{"formula": "Fr3TlCl4", "sg": "P2/c, #13", "xc": "r2SCAN+rVV10", "average Bader charge of Fr [e]": 0.86, "average Bader charge of Tl [e]": 0.74, "average Bader charge of Cl [e]": -0.83}
{"formula": "Sr2Ag3Ga5", "sg": "P-4m2", "xc": "r2SCAN meta-GGA", "average Bader charge of Sr [e]": 1.40, "average Bader charge of Ag [e]": -0.50, "average Bader charge of Ga [e]": -0.26}
{"formula": "Fe2RhCl8", "sg": "Cm, #8", "xc": "r2SCAN+U+rVV10", "average Bader charge of Fe [e]": 1.46, "average Bader charge of Rh [e]": 1.00, "average Bader charge of Cl [e]": -0.49}
{"formula": "CuSiP2", "sg": "I-42d", "xc": "r2SCAN meta-GGA", "average Bader charge of Cu [e]": 0.31, "average Bader charge of Si [e]": 2.00, "average Bader charge of P [e]": -1.15}
{"formula": "VPdPt2", "sg": "P4/mmm, #123", "xc": "r2SCAN meta-GGA", "average Bader charge of V [e]": 1.37, "average Bader charge of Pd [e]": -0.20, "average Bader charge of Pt [e]": -0.59}
{"formula": "MgV2I6", "sg": "C2/m, #12", "xc": "r2SCAN+U+rVV10", "average Bader charge of Mg [e]": 1.67, "average Bader charge of V [e]": 1.22, "average Bader charge of I [e]": -0.69}
{"formula": "Mg14AlSb", "sg": "Amm2", "xc": "r2SCAN meta-GGA", "average Bader charge of Al [e]": -2.70, "average Bader charge of Sb [e]": -2.41}
{"formula": "AgCuPSe4", "sg": "I-4, #82", "xc": "r2SCAN+rVV10", "average Bader charge of Ag [e]": 0.37, "average Bader charge of Cu [e]": 0.48, "average Bader charge of P [e]": 0.51, "average Bader charge of Se [e]": -0.34}